DFT results

Cs<sub>3</sub>NpSn<sub>2</sub>Te<sub>6</sub> in C2/m | r2SCAN+rVV10 | band center ε_5s − E<sub>F</sub> of occupied Sn states: -5.81 eV | 5p orbital population per Sn atom (occupied states): 1.9 | 5s orbital population per Te atom (occupied states): 1.8 | band center ε_5s − E<sub>F</sub> of occupied Te states: -10.56 eV | 5p orbital population per Te atom (occupied states): 4.6 | band center ε_5p − E<sub>F</sub> of occupied Te states: -1.89 eV
CaEuTe<sub>2</sub> in R-3m | r2SCAN+rVV10 | band center ε_5p − E<sub>F</sub> of occupied Te states: -3.20 eV
Y<sub>8</sub>Bi<sub>3</sub>AsTe<sub>4</sub> in R-3m | r2SCAN+rVV10 | band center ε_5p − E<sub>F</sub> of occupied Te states: -4.41 eV
Cm<sub>2</sub>TeI<sub>2</sub> in R-3m | r2SCAN+rVV10 | band center ε_5p − E<sub>F</sub> of occupied Te states: -4.62 eV | 5p orbital population per I atom (occupied states): 5.2 | band center ε_5p − E<sub>F</sub> of occupied I states: -4.57 eV
NiGe3P4 in I-42m | r2SCAN | band center ε_3p − E<sub>F</sub> of occupied P states: -4.88 eV
Hf<sub>2</sub>AsSe<sub>2</sub> in R-3m | r2SCAN+rVV10 | band center ε_4p − E<sub>F</sub> of occupied Se states: -3.51 eV
CuMgSbSe<sub>3</sub> in P2<sub>1</sub>/m | r2SCAN | band center ε_4p − E<sub>F</sub> of occupied Se states: -3.92 eV
Ba<sub>2</sub>LaTe<sub>3</sub> in P-3m1 | r2SCAN+rVV10 | band center ε_5s − E<sub>F</sub> of occupied Te states: -11.71 eV | 5p orbital population per Te atom (occupied states): 5.1 | band center ε_5p − E<sub>F</sub> of occupied Te states: -3.40 eV
ZrAsSe in P4/nmm | r2SCAN | band center ε_4p − E<sub>F</sub> of occupied Se states: -4.40 eV
TiSbSe3 in Pnma | r2SCAN+rVV10 | band center ε_4p − E<sub>F</sub> of occupied Se states: -3.55 eV
CsTaNiS<sub>3</sub> in P2<sub>1</sub>/m | r2SCAN | band center ε_3p − E<sub>F</sub> of occupied S states: -4.47 eV
Ce<sub>3</sub>Y<sub>2</sub>ThS<sub>6</sub> in C2/m | r2SCAN | band center ε_5f − E<sub>F</sub> of occupied Th states: -2.28 eV | 3p orbital population per S atom (occupied states): 4.5 | band center ε_3p − E<sub>F</sub> of occupied S states: -5.07 eV